Simulation summary

According to r²SCAN+U, CrGeO4 in Cmmm, No. 65 has a magnetization of 0.41 T and a Fermi-level spin polarization of 100 %.

At the DFT-r2SCAN level, Nb4MnSi3 in I4/mcm, No. 140 shows a computed energy gap of 0.00 eV.

At the r²SCAN shifted to the HSE06 gap level, TaMnFeSi in F-43m shows a coefficient of direct absorption for 589 nm light of 3.6 per μm and an ideal solar cell efficiency η (thickness L = 0.5 μm, direct absorption) of 12.7 %.

At the r²SCAN+U level, Sr2TiTaO6 in P-1, No. 2 shows a Ti 3d orbital occupancy per atom of 2.1, a Ti 3d-band center vs. VBM (occupied states) of -3.72 eV, a Ta 5d orbital occupancy per atom of 2.4, a Ta 5d-band center vs. VBM (occupied states) of -6.42 eV, an O 2p orbital occupancy per atom of 5.1 and an O 2p-band center vs. VBM (occupied states) of -4.95 eV.

According to r²SCAN+rVV10, RbBrCl4 in P-1, No. 2 has a heat of formation of -0.90 eV/atom.

At the r²SCAN+rVV10 level, CsSnH in P21/m, No. 11 shows a me*[010] of 0.085 m₀, an electron effective mass at 8° from [101] of 0.74 m₀ and an electron effective mass at 10° from [10−1] of 2.4 m₀.

At the DFT-r2SCAN level, Zr3NiN in Cmcm, No. 63 shows a V/N of 16.1 A^3/atom.

According to r²SCAN+rVV10, Ca2YRh in Amm2, No. 38 has an ε2 at 0.5 eV excluding the intraband (Drude) term of 66, an ε2 at 0.75 eV excluding the intraband (Drude) term of 50, an ε2 at 1 eV excluding the intraband (Drude) term of 29, an ε2 at 1.25 eV excluding the intraband (Drude) term of 26, an ε2 at 1.5 eV excluding the intraband (Drude) term of 16 and an ε2 at 2 eV excluding the intraband (Drude) term of 11.

According to DFT-r2SCAN, Na2PbInF8 in Pmmm, No. 47 has a heat of formation of -2.68 eV/atom.

According to DFT-r2SCAN, Ho2Sn2O7 in Fd-3m, No. 227 has a Ho 5d orbital occupancy per atom of 1.1, a Ho 5d-band center vs. VBM (occupied states) of -2.54 eV, a Sn 5s orbital occupancy per atom of 0.6, a Sn 5s-band center vs. VBM (occupied states) of -6.19 eV, a Sn 5p orbital occupancy per atom of 0.9 and a Sn 5p-band center vs. VBM (occupied states) of -3.67 eV.

According to DFT-r2SCAN, MoCrIr6 in P4/mmm, No. 123 has an absorption cross section per unit volume of a small sphere in water from 400 to 700 nm of 6.8 μm²/μm³ and an absorption cross section per unit volume of a small sphere in water from 700 to 1350 nm of 3.1 μm²/μm³.

At the DFT-r2SCAN level, TiNiPt6 in P4/mmm, No. 123 shows a heat of formation of -0.53 eV/atom.

At the r²SCAN+rVV10 level, Fr2FeS2 in Ibam, No. 72 shows a computed smallest direct band-gap energy Eg,dir of 0.98 eV and a computed Eg (with SOC) of 0.96 eV.

According to r²SCAN+rVV10 shifted to the HSE06 gap, Tl2PdI2Cl2 in Pmm2, No. 25 has a computed excess of the optical onset over the energy gap of 0.82 eV, a direct absorption onset at α = 10 μm⁻¹ of 2.95 eV, a coefficient of direct absorption for 589 nm light of 0.42 per μm and an ideal solar cell efficiency η (thickness L = 0.5 μm, direct absorption) of 11.6 %.

At the DFT-r2SCAN level, LaFe4Ga8 in I4/mmm, No. 139 shows an average Bader volume per La atom of 20.6 Å3, an average Bader volume per Fe atom of 13.2 Å3 and an average Bader volume per Ga atom of 15.8 Å3.

At the DFT-r2SCAN level, Sc11Pd4Au9 in Cmmm, No. 65 shows a DOS at EF of 0.61 per eV per atom.

At the DFT-r2SCAN level, WMnFe4 in F-43m, No. 216 shows a partial DOS of W 5d states at EF per eV and W atom of 0.70, a partial DOS of Mn 3d states at EF per eV and Mn atom of 0.27 and a partial DOS of Fe 3d states at EF per eV and Fe atom of 0.52.

At the r²SCAN+rVV10 level, CsSrPSe4 in P21/m shows an electron effective mass of 0.67 m₀.

According to r²SCAN+rVV10, BaZnSn2F8 in P-1, No. 2 has a magnitude of the Zn quadrupole coupling constant of 33.4 MHz, a maximum zinc nuclear quadrupole resonance (NQR) frequency of 9.81 MHz, a Vzz(Sn) of -19.3 ×10²¹ V/m² and a (Vxx − Vyy)/Vzz at the Sn site of 0.06.

At the DFT-r2SCAN level, Hf4Fe2In5 in P2/m, No. 10 shows a volume dependence of the magnetic moment, ∂ln m/∂ln V of 1.84 and a bulk modulus (K) of 98.4 GPa.

At the DFT-r2SCAN level, Sr5Zn4 in C2/m shows a 11 component of the elastic stiffness tensor in Voigt notation of 20.8 GPa, a 12 component of the elastic stiffness tensor in Voigt notation of 18.2 GPa, a 13 component of the elastic stiffness tensor in Voigt notation of 16.6 GPa, a 22 component of the elastic stiffness tensor in Voigt notation of 27.8 GPa, a 23 component of the elastic stiffness tensor in Voigt notation of 22.1 GPa and a 33 component of the elastic stiffness tensor in Voigt notation of 26.0 GPa.

According to r²SCAN+rVV10, Tl2NpCl4F2 in C2/m has a magnetization of 0.16 T.

At the r²SCAN+rVV10 level, Na2TlAsCl6 in R3, No. 146 shows an electron effective mass of 2.00 m₀.

At the DFT-r2SCAN level, Y2RuGe in P21/m, No. 11 shows a computed energy gap of 0.00 eV.

According to DFT-r2SCAN, CrVS3 in P21/m, No. 11 has a magnetic ordering temperature in the mean-field approximation of 648 K, a Curie-Weiss temperature θCW of 148 K, a bandwidth of spin-wave excitations of 320 meV, a maximum magnon velocity v_max of 8.4 km s⁻¹ and a spin-wave velocity along the slowest direction of 3.7 km s⁻¹.

At the r²SCAN+U level, Sr4NiFe3O12 in Im-3m, No. 229 shows a 11 component of the elastic stiffness tensor in Voigt notation of 262 GPa, a 12 component of the elastic stiffness tensor in Voigt notation of 89.7 GPa and a 44 component of the elastic stiffness tensor in Voigt notation of 103 GPa.

At the DFT-r2SCAN level, Y6PtSe5 in C2/m, No. 12 shows a computed Eg (with SOC) of 0.00 eV.

According to DFT-r2SCAN, the 121Sb Mössbauer spectrum of Ca2Pt4SnSb3 in P-4m2, No. 115 has an average Mössbauer isomer shift (IS) referenced to InSb of 1.39 mm/s.

At the DFT-r2SCAN level, ordered Mg0.5Zn0.5AgGa in P21/m, No. 11 shows a Ga 4p orbital occupancy per atom of 2.7 and an occupied Ga 4p band centre relative to EF of -3.63 eV.

According to DFT-r2SCAN, FeNi5Sb in P4/mmm, No. 123 has a Fe 3d orbital occupancy per atom of 6.6, an occupied Fe 3d band centre relative to EF of -3.76 eV, a Ni 3d orbital occupancy per atom of 8.9, an occupied Ni 3d band centre relative to EF of -2.20 eV, a Sb 5s orbital occupancy per atom of 1.7 and an occupied Sb 5s band centre relative to EF of -10.36 eV.

According to DFT-r2SCAN, HfPd2Zn3 in P6/mmm, No. 191 has an ε2 at 3 eV excluding the intraband (Drude) term of 11 and an ε2 at 5 eV excluding the intraband (Drude) term of 6.6.

According to DFT-r2SCAN, Co4RuGa5 in P4/mmm, No. 123 has a max. atomic-sphere spin moment ms of 0.83 Bohr magnetons.